Calculated properties

K$_{3}$Si$_{3}$B$_{2}$O$_{10}$Cl [P2$_{1}$2$_{1}$2] | DFT (r2SCAN) | density: 2.70 g cm⁻³ | E$_{hull}$ (compound itself excluded from the hull): 10 meV per atom | cohesive energy of the solid: 5.82 eV/atom